Computed values

* CH3Cl [Cmc21]: r2SCAN0 calculated direct gap Eg,dir 8.268 eV
* TaCo4Al3 [I4/mmm]: LDA net magnetization 0.21 μ_B/atom